monoclinic RbMnTiCl6 (space group C2/c, monoclinic) by r²SCAN+U+rVV10 -> number of 3p electrons per chlorine atom in filled states 5.6, occupied Cl 3p band center relative to the valence band maximum -3.12 eV
CuMnTeSe (space group R3m) by r²SCAN+rVV10 -> number of 3d electrons per copper atom in filled states 9.7, copper 3d band centre (filled states only, Fermi level at zero) -2.53 eV, number of 3d electrons per manganese atom in filled states 5.3, manganese 3d band centre (filled states only, Fermi level at zero) -3.00 eV, number of 5s electrons per tellurium atom in filled states 1.8, tellurium 5s band centre (filled states only, Fermi level at zero) -11.19 eV
tetragonal RhPt2Cu5 (space group I4/mmm, tetragonal) by r2SCAN -> number of 4d electrons per rhodium atom in filled states 8.5, rhodium 4d band centre (filled states only, Fermi level at zero) -2.31 eV, number of 5d electrons per platinum atom in filled states 9.2, platinum 5d band centre (filled states only, Fermi level at zero) -3.21 eV, number of 3d electrons per copper atom in filled states 9.7, copper 3d band centre (filled states only, Fermi level at zero) -2.58 eV
tetragonal Li2NiPdCd2In2 (space group P-4m2, tetragonal) by r2SCAN -> number of 5s electrons per indium atom in filled states 1.4, indium 5s band centre (filled states only, Fermi level at zero) -5.95 eV, number of 5p electrons per indium atom in filled states 2.9, indium 5p band centre (filled states only, Fermi level at zero) -2.75 eV